## MgCu5 (space group P-62m)
r²SCAN results
reflectance (450 nm): 63 %
reflectance (550 nm): 73 %
reflectance (633 nm): 81 %
reflectance (650 nm): 83 %